Calculated properties

| formula | theory | remark | result |
|---|---|---|---|
| splitting of RuCl2(CO)3* into RuCl2(CO)2* and CO* on the RuAl(100) surface with aluminum as the outermost layer | harmonic transition-state theory on r2SCAN+rVV10//rev-vdW-DF2 | the same calculation in rev-vdW-DF2 missed its lab check on barriers; it probably has a faster way to split | log10(k1/s⁻¹), forward step, T = 200 °C 4.6; log10(k1/s⁻¹), forward step, T = 300 °C 5.8; log10(k1/s⁻¹), forward step, T = 400 °C 6.6; log10 of the backward rate constant in site⁻¹ s⁻¹ at 300 °C and unit coverages 5.3; log10 γ at 300 °C, γ = reaction probability per gas-surface collision 0.0 |
| the reaction Ti(CH3CH(CH3)O)4(NH2)* → Ti(CH3CH(CH3)O)4* + NH2* on N/Ti-terminated TiN(100) | harmonic transition-state theory on RPBE//rev-vdW-DF2 | - | log10(k1/s⁻¹), forward step, T = 200 °C 3.3; log10(k1/s⁻¹), forward step, T = 300 °C 5.1; log10(k1/s⁻¹), forward step, T = 400 °C 6.3; log10 of the backward rate constant in site⁻¹ s⁻¹ at 300 °C and unit coverages 7.5 |